Computed values

With r²SCAN+rVV10, we obtain for the Ir(111) surface with a quarter monolayer of fcc-hollow O ((2×2) ordered) after taking up 23.6 F per nm² (1.02 nm^2 surface supercell) (remark: a rebuilt layer, which a real surface needn't reach) a mean net atomic charge (Bader) of added F with 1 Ir neighbors of -0.49 e and a mean F-Ir bond length for added F bonded to 1 Ir of 1.859 angstrom.
With RPBE on r²SCAN+rVV10 geometries, we obtain for an MFM capacitor at V = 0 (film: Pca21 HfO2 (111), both electrodes: Ru (0001)) (6 cation planes thick, hcp Ru strained to fit the film, abrupt single-domain model, polarization counted from cubic fluorite, polarized from bottom to top, with one O vacancy just under cation plane 3 from the bottom (by its place in the cubic fluorite), on a site that is fourfold in the bulk, one per 45 Å², neutral cell) (remark: not checked against measurements) an uncorrected E_vac relative to O2 at 0 K of 5.59 eV.
With r²SCAN+rVV10, we obtain for the band of the symmetric Si-C stretch of CH3 bonded to Si (one mode per cell) at the reacting site after the step O-H* + SiMe3(NMe2) → O-SiMe3* + HNMe2 on α-cristobalite SiO2(101) surface with 2.4 trimethylsiloxy and 2.4 OH groups per nm² (supercell cross-section 1.6 nm²) (remark: one of several forms of this termination; the product may have lower forms; less sure, as it couples to atoms that were held) a contrib. of named motion to band of 79 %.
Calculations on WS2, 6 layers, stacked AbA BcB CaC BcB CaC BcB (stacking listed bottom to top, anions in uppercase) with optB86b-vdW (remark: not checked against measurements) yield an a (fixed at the monolayer value) of 3.168 angstrom, an electrostatic potential jump from the vacuum below to the vacuum above of -57.6 mV and an out-of-plane polarization P_2D (positive upward) of -0.510 pC/m.
With RPBE//rev-vdW-DF2, we obtain for the reaction Al(CH3)2Cl* → Al(CH3)Cl* + CH3* on Al/Ni-terminated NiAl(110) precovered with 2.4 dmap per nm² (1.64 nm² cell, dmap: 1-dimethylamino-2-propoxide) (remark: the layer has a lower arrangement that the search missed; the barrier may be too high, as the path starts above the reactants' lowest state; the layer rearranges into a higher form than its reference, and a lower one may exist) a forward activation barrier from the adsorbed reactant of 0.62 eV.
With PBEsol, we obtain for the step along [011] on the (100) surface of Co [Fm-3m] (unreconstructed, one layer high, from the vicinal (7 -1 1) surface with terraces 8.6 Å wide, for the Co atom with 7 neighbours within 2.94 Å) an atomic shift from the bulk-truncated position perpendicular to the vicinal plane (positive toward the vacuum) of -0.11 angstrom, a mean signed deviation of bond lengths from their bulk values of -2.1 %, an occupied d-band center relative to the Fermi level of -2.05 eV and an atomic magnetic moment of 1.82 Bohr magnetons.
With HSE06 (partly with r²SCAN force constants) + T-matrix and Boltzmann transport, we obtain for Al at an interstitial site in zinc-blende InAs (q = +3, defect density 1×10²⁰ cm⁻³, without phonon-carrier scattering) (remark: the same calculation in r2SCAN missed its lab check on dopants that give free carriers; the defect's scattering is probably a little low) a lattice thermal conductivity κL at 300 K for a boundary mean free path of 20 nm of 2.36 W/m-K, a lattice thermal conductivity κL at 300 K for a boundary mean free path of 100 nm of 4.41 W/m-K and a lattice thermal conductivity κL at 300 K for a boundary mean free path of 1000 nm of 8.90 W/m-K.
With r2SCAN, we obtain for an O atom (bonded to 3 In; 3.81 Å from the defect) at an O vacancy holding one H (charge +1; as H on metal; the missing O was bonded to 4 In; nearest metals In at 2.0 Å, In at 2.2 Å, In at 2.4 Å, In at 2.6 Å and In at 3.3 Å) in amorphous indium-gallium oxide (3:1 In:Ga) (remark: not checked against measurements; a learned potential made the glass; without the cell's charged background, about 0.2 eV higher per unit of positive charge; with the core hole its sign may differ) an initial-state O 1s binding energy relative to the average for oxygen in the defect-free film of -0.18 eV and an O 1s BE shift (initial state only, same atom, defective minus pristine) of 0.00 eV.
Calculations on the reaction Co(CO)4* → Co(CO)3* + CO* on Co/Si-terminated CoSi(100) precovered with 12.8 H per nm² (1.17 nm² cell) with RPBE//rev-vdW-DF2 (remark: further bonds break past the saddle) yield an ETS − E(gas-phase reactant) of 0.54 eV.
With r²SCAN+rVV10, we obtain for the etch step (*Ge)GeH2(OH) → *GeH + GeH(OH)(g) (GeH(OH) leaving) on (111) surface of germanium with every outermost atom terminated by a single hydrogen atom (supercell cross-section 1.25 nm²) a new Ge-H bond length in the product of 1.54 angstrom.
With r2SCAN, we obtain for the O vacancy adjacent to H at an interstitial site in monoclinic HfO2 (O site, CN = 4 (Hf), d_avg = 2.20 Å, M = 1 μB (q = 0), 0 μB (q = -1), metastable at q = 0) (remark: one charge is never the lowest (negative U); the host also self-traps holes; such energies were too low in their lab check) a vertical emission energy for radiative hole capture at charge state -1 of 2.52 eV.
Calculations on an O atom (bonded to 2 Ga and 2 Zn; to 2 Ga and 1 Zn without the defect; 2.96 Å from the defect) at an O vacancy (charge 0; the missing O was bonded to 2 Ga and 1 Zn; nearest metals Ga at 1.6 Å, Zn at 1.7 Å, Ga at 2.8 Å, Zn at 3.0 Å and Ga at 3.2 Å) in amorphous Ga-Zn oxide (Ga:Zn = 1:1) with r2SCAN (remark: such values missed their lab check; a learned potential made the glass) yield a ¹⁷O quadrupolar coupling constant C_Q of 5.31 MHz and an electric-field-gradient (EFG) asymmetry η of 0.24.